1. TaScSrBaO₆ (F4̄3m): DFT-r2SCAN magnetic moment 0.00 μB/atom
2. KNb3O6(SeO3)2 (R32): r2SCANh electronic permittivity 3.68, lowest optical vibration at Γ 80 cm⁻¹, highest vibration at Γ, with the longitudinal shift 941 cm⁻¹
3. (111)-oriented ZnAuMg surface (P4/nmm): DFT-r2SCAN surface energy 0.77 J/m2
4. CsCl-type InPd: DFT-r2SCAN width of the hyperbolic range of photon energy 0.00 eV, chroma C* 1, lightness L* 71, redness a* 1, yellowness b* 0.0, least plasma energy over polarisations 8.00 eV